Calculated properties

r2SCAN run on VRhAs (vanadium rhodium arsenide) [Pnma] finished: elastic constant (C44) = 81.8 GPa, elastic constant (C55) = 94.1 GPa, elastic constant (C66) = 99.5 GPa
r²SCAN+U run on NaFeP2O7-II finished: energy above hull = 0.0 meV/atom, density = 3.25 g/cm³
r2SCAN run on V3AlC (vanadium aluminum carbide) [Pnma] finished: mean Bader charge (V) = 0.71 e, mean Bader charge (Al) = -0.24 e, mean Bader charge (C) = -1.88 e
r2SCAN run on Ca2InSnN (calcium indium tin nitride) [P4/mmm] finished: mean Bader basin volume (Ca) = 13.6 Å³, mean Bader basin volume (In) = 23.6 Å³, mean Bader basin volume (Sn) = 41.8 Å³, mean Bader basin volume (N) = 16.0 Å³